Computed values

the gas-phase dissociative electron attachment e⁻ + Pd(NH2)(hfac) → Pd(hfac)⁻ + NH2 (hfac: hexafluoroacetylacetonato) was studied in PBE0-D3(BJ)//ωB97X-D3(BJ) (remark: not checked against measurements), where its thermochemical threshold Eth(0 K) equals 0.31 eV. the gas-phase dissociative ionization e⁻ + Sn(hmds)(OH) → Sn(hmds) + OH⁺ + 2 e⁻ (hmds: bis(trimethylsilyl)amido) was studied in ωB97M-V//ωB97X-D3(BJ) (remark: not checked against measurements), where its thermochemical threshold Eth(0 K) equals 16.99 eV. gas-phase electron-impact dissociative ionization of MoO2Cl2·THF to neutral MoO2Cl2 + THF⁺, with 2 electrons outgoing (thf: tetrahydrofuran) was studied in ωB97M-V//ωB97X-D3(BJ) (remark: not checked against measurements), where its thermochemical threshold Eth(0 K) equals 9.81 eV. Within PBE0-D3(BJ)//ωB97X-D3(BJ), the gas-phase dissociative electron attachment e⁻ + Co(EtCp)(OH) → Co(OH) + EtCp⁻ (remark: not checked against measurements) is found to have a thermochemical threshold Eth(0 K) of 1.83 eV.